Computed values

Task: estimate the r2SCAN on HSE06 geometries result for a boron–phosphorus defect pair (B_{Ga}–P_{N}) in α-GaN (charge +1, spin 1/2, about Cs symmetry, nucleus: Ga with 4 N at 1.95 to 2.09 Å, 3.1 Å from the atom with the most spin) (remark: this charge is never the stable one).
Answer: quadrupole coupling eQVzz/h of ⁶⁹Ga 19.2 MHz and net spin on the atom (in its Voronoi cell) -0.001 electrons

Q: What does r2SCAN on HSE06 geometries give for a carbon–chlorine defect pair (C_{O}–Cl_{O}) in monoclinic Ga2O3 (charge 0, spin 1/2, on the O site with 3 Ga at a mean 1.91 Å and the O site with 4 Ga at a mean 2.01 Å, about Cs symmetry, nucleus: Ga with 3 O at 1.84 to 1.88 Å and 1 C at 1.91 Å, 1.91 Å from the atom with the most spin) (remark: this charge is never the stable one)?
A: The quadrupole coupling eQVzz/h of ⁶⁹Ga is -47.6 MHz and the net spin on the atom (in its Voronoi cell) is 0.004 electrons.